Computed values

| Crystal | Space group | System | Functional | Remark | Result |
|---|---|---|---|---|---|
| zinc-blende GaAs | F-43m, No. 216 | O–B complex (O_As–B_Ga) | HSE06 | - | binding energy (positive if they attract) (Fermi level at the valence band's top) 0.14 eV; binding energy (positive if they attract) (Fermi level at mid-gap) 0.14 eV; binding energy (positive if they attract) (between neutral defects) 0.21 eV |
| ScZrN2 | P4/mmm, No. 123 | - | r2SCAN | - | calculated band gap 0.00 eV |
| CaCu2S2 | P-3m1, No. 164 | Co dopant on a Cu site | r2SCAN with HSE06 band edges | further charges may be stable | emission width at 300 K (electron capture at charge +1) 0.26 eV |
| Sr2GdSbO6(10-1) slab | P2_1/c, No. 14 | O termination above O and O, from the bulk band edges | r2SCAN | - | ionization energy 6.03 eV |
| columbite MgNb2O6 | - | H at an interstitial site | r2SCAN with HSE06 band edges | - | transition level above valence band (+1/0) 4.21 eV; transition level below conduction band (+1/0) 0.99 eV; transition level above valence band (0/-1) 5.03 eV; transition level below conduction band (0/-1) 0.17 eV |
| Cu4HfTe4 | I-42m | (101) surface, ending in half a plane of Cu over Te | r2SCAN+rVV10 | - | surface energy 0.59 J/m2 |
| TlTmSe2 | R-3m | (10-14) surface, ending in Se over TlTm | r2SCAN+rVV10 | - | outer atoms move out from slab middle (Se) -0.03 Å |
| chalcopyrite Ga0.5Al0.5P | - | P antisite on the Ga site, in the growth environment that most promotes this defect | r2SCAN with HSE06 band edges | - | formation energy with Fermi level at valence band top (charge +2) -0.52 eV; formation energy with Fermi level at valence band top (charge +1) 0.52 eV; formation energy with Fermi level at valence band top (charge 0) 2.00 eV; formation energy with Fermi level at valence band top (charge -1) 4.03 eV; formation energy with Fermi level at valence band top (charge -2) 6.58 eV |
| Pb4Zr3TiO12(010) slab | Cm, No. 8 | half a layer of Pb2Zr2O2 termination above O, from the bulk band edges | HSE06 | - | electron affinity 1.47 eV |
| 4H-SiC | P6_3mc, No. 186 | Ti–P complex (Ti_Si–P_C) | r2SCAN | - | binding energy (positive if they attract) (P_C(+1) + Ti_Si(0) → P_C–Ti_Si(+1)) 0.46 eV; binding energy (positive if they attract) (P_C(+1) + Ti_Si(-1) → P_C–Ti_Si(0)) 1.17 eV |
| Ag3P11 | Cm, No. 8 | P-site vacancy, 4b (0.33, 0.28, 0.27) | HSE06 | further charges may be stable | transition level above valence band (+1/-1) 0.92 eV; transition level below conduction band (+1/-1) 0.52 eV |
| double perovskite Ba2YNbO6(100) slab | - | O termination above 2 Ba and, on the other side, YNbO4 termination above O | r2SCAN | - | mean surface energy 1.08 J/m²; filled surface states above valence top 0.64 eV; empty surface states below conduction bottom 0.17 eV; mean tensile surface stress averaged over directions 1.6 N/m |